DFT results

## Sb₄SSe₃I₄ [No. 6]
PBE+D3(BJ) results
hole mass (harmonic mean over directions): 1.020 m_e

## BT2 (BaTi₂O₅) [No. 5]
DFT-PBEsol results
hole mass (harmonic mean over directions): 2.720 m_e

## MgZnGe2O6 [R3]
DFT (LDA) results
hole mass (harmonic mean over directions): 2.092 m_e

## ordered In₀.₇₅Ga₀.₂₅Te₀.₂₅Se₀.₇₅ [No. 8]
PBE+D3(BJ) results
hole mass (harmonic mean over directions): 0.114 m_e

## GeSi₅C₆ [No. 156], uniaxial [11-20] strain of +3%, laterally clamped
GFN1-xTB (tight binding) results
hole mass (harmonic mean over directions): 0.917 m_e
energy relative to the unstrained cell: 11.91 meV/atom
uniaxial stress, positive in tension: 10.86 GPa

## ordered Cd₀.₂₅Mg₀.₂₅Zn₀.₅Se [No. 111], (110) biaxial strain, ε = +1.6%
PBE+D3(BJ) results
hole mass (harmonic mean over directions): 0.262 m_e

## Pb3F5Br [Cmc21], at 4.5 GPa
DFT-PBEsol results
hole mass (harmonic mean over directions): 3.625 m_e

## ordered Hf₀.₇₅Zr₀.₂₅S₂ [No. 115]
DFT-PBE results
hole mass (harmonic mean over directions): 0.395 m_e

## lithium orthotitanate (Li₄TiO₄) [No. 63]
DFT-PBEsol results
remark: doubtful
hole mass (harmonic mean over directions): 2.333 m_e

## Ga₂AlAs₃ [No. 8]
DFT-PBE results
hole mass (harmonic mean over directions): 0.116 m_e

## dicesium sodium yttrium hexachloride (Cs₂NaYCl₆) [No. 225]
DFT-r2SCAN results
remark: doubtful
hole mass (harmonic mean over directions): 1.788 m_e

## YSc₃In₃N₇ [No. 107], shear strain of +1.8% between the [110] and [001] directions
DFT-PBE results
remark: doubtful: the gap is so narrow that the bands may be inverted
hole mass (harmonic mean over directions): 0.367 m_e